Calculated properties

CoB (Pnma), +3% biaxial strain in the (010) plane, other dimensions held by GGA-PBEsol -> lowest q = 0 optical phonon frequency ν$_{opt}$ (minus sign if imaginary) 174.4 cm⁻¹